Calculated properties

PET-OMat-S (machine-learned potential) predicts that tetragonal ScGaAlN<sub>3</sub> (I4mm) (at 10 GPa) has an atomic volume of 9.6 A^3/atom.